Ir(111)-(2×2) with 0.25 ML of O in fcc sites, N atom (bonded to H and 2 C, and to Ir of the surface) of intact adsorbed HNMe2, coverage 0.98 per nm²
functional: PBEsol ΔSCF on r2SCAN+rVV10 geometries
remark: not checked against measurements
core-level N 1s binding-energy shift (relative to N bonded to H and 2 C in gaseous HNMe2, after adding the adsorbate-free surface's work function): 0.70 eV

melt-quenched amorphous InGaZnO4 (quench rate 270 K/ps), In atom (bonded to 5 O; 3.78 Å from the defect) at an O vacancy (charge +2; the missing O was bonded to 2 In and 2 Zn; nearest metals In at 2.4 Å, Zn at 2.4 Å, In at 2.4 Å, Zn at 2.5 Å and Zn at 3.2 Å)
functional: r2SCAN
remark: not checked against measurements; a learned potential made the glass; without the cell's charged background, about 0.2 eV higher per unit of positive charge; with the core hole its sign may differ
In 1s binding energy shift without final-state effects, relative to the In average in the defect-free film: 0.04 eV
change in the atom's initial-state In 1s binding energy on introducing the defect: 0.34 eV